## In2SiSeS2 in C2/m, No. 12
r2SCAN+rVV10 results
⟨q_Bader⟩(In): 0.66 e
⟨q_Bader⟩(Si): 2.55 e
⟨q_Bader⟩(Se): -1.15 e
⟨q_Bader⟩(S): -1.36 e

## Tl2TeAt4 in I4/mmm
r2SCAN+rVV10 results
⟨q_Bader⟩(Tl): 0.56 e
⟨q_Bader⟩(Te): 0.20 e
⟨q_Bader⟩(At): -0.33 e